stepped Si(001)-(2×1) with rebonded SB steps, H-terminated except at the reaction site, reaction Si3H8(g) → SiH(SiH3)2* + H* (dissociative adsorption) at the two atoms of the upper terrace's last dimer (bare Si and bare Si), 4.73 nm² cell / transition-state theory on HSE06-D3(BJ)//r²SCAN+rVV10 (remark: r2SCAN+rVV10 missed its lab check on barriers) / log10 of the rate coefficient in s⁻¹ for crossing the barrier out of the adsorbed state at 800 °C: 11.1 / log10 of the rate coefficient in s⁻¹ for crossing the barrier out of the adsorbed state at 1000 °C: 11.3
H/Si(001)-(2×1) surface, reaction GeCl2(g) + H* → GeHCl2* (insertion in a surface bond) at a surface Ge atom next to Si, 2.36 nm² cell / transition-state theory on HSE06-D3(BJ)//r²SCAN+rVV10 with a ωB97M-V cluster correction (remark: not checked against measurements) / common logarithm of the rate coefficient in s⁻¹ for reaction from the adsorbed state at T = 800 °C: 6.2 / common logarithm of the rate coefficient in s⁻¹ for reaction from the adsorbed state at T = 1000 °C: 7.2
α-cristobalite SiO₂(101) surface with a single-silanol density of 4.9 nm⁻², reaction O-SiPh(OMe)2* + H2O + H2O → O-SiPh(OH)(OMe)* + MeOH + H2O (co-reactant's ligand exchange; following O-H* + SiPh(OMe)3 → O-SiPh(OMe)2* + MeOH; the grafted Si is bonded to one O of the surface), 1.63 nm² cell / transition-state theory on r²SCAN+rVV10 (remark: this method missed its lab check on barriers; a higher saddle may lie on the way; the products lie above the transition state) / log10 of the rate coefficient in s⁻¹ for crossing the barrier out of the adsorbed state at 100 °C: -5.2 / log10 of the rate coefficient in s⁻¹ for crossing the barrier out of the adsorbed state at 200 °C: -1.7 / log10 of the rate coefficient in s⁻¹ for crossing the barrier out of the adsorbed state at 300 °C: 0.6 / log10 of the rate coefficient in s⁻¹ for crossing the barrier out of the adsorbed state at 400 °C: 2.2